According to GGA-PBEsol, triclinic Ge3 N4 O2 Ti1 (P1, no. 1) has a cell volume per atom of 14.8 Å^3/atom.

According to AM05, a neutral S monovacancy (V_S) in trigonal C1 In1 S1 Sc1 (P3m1, no. 156) (simulation box of 36 atoms) has a computed maximum bandgap in the neighbourhood of the Fermi energy of 0.888 eV and a computed HOMO-LUMO gap of 0.888 eV.

According to SevenNet-0 (machine-learned potential), S substituting for Te (next to 3 Pd) in PdPtTe2 (R3m) (1 in 14) (remark: doubtful: it includes the strain energy of another functional's geometry) has an energy of substitution of 0.20 eV.

According to r²SCAN+rVV10, TiPtSe4 (P-3m1) has a DOS within ~0.4 eV of EF of 0.260 states/eV per atom.

According to LDA, Cd substituting for In (site 1 of 5) in In5AlAs6 (P3m1) (1 in 15) has a unit-cell parameter a of 4.204 angstrom, a unit-cell parameter c of 20.59 angstrom, an average of the 4 shortest interatomic distances from the doping site of 2.567 angstrom and a volume change per atom of -0.427 %.

According to r²SCAN, the (010) surface of TiPtSiGe (Pmc21) (19.6 Å film) has a computed Eg of 0.00 eV.

According to GGA-PBEsol, a neutral Si interstitial in LaRhSi3 (I4mm) (25-atom cell, from the pure elements) has a formation enthalpy of 2.49 eV.

According to GGA-PBEsol, neutral antisite Bi on the Sb sublattice (Bi_Sb) (site 1 of 3) in a sheet of Bi1 Sb3 Se6 (simulation box of 20 atoms) has an electron affinity χ of 4.94 eV.